First-principles data

Q: What does Boltzmann equation in r2SCAN give for BeAlAsTe (space group R3m) (temperature: 300)?
A: The average κL (r2SCAN, 300 K) is 55.5 W/mK, the 300 K lattice thermal conductivity (LTC) in the lowest-κ direction from r2SCAN Boltzmann transport calculations is 45.53 W/mK, the lattice thermal conductivity anisotropy ratio κ_max/κ_min at 300 K (BTE, r2SCAN) is 1.33, the average phonon broadening relative to mode frequency at 300 K from the BTE with the r2SCAN functional is 0.32 % and the relative coherence contribution to the lattice thermal conductivity at 300 K (BTE, r2SCAN) is 0.14 %.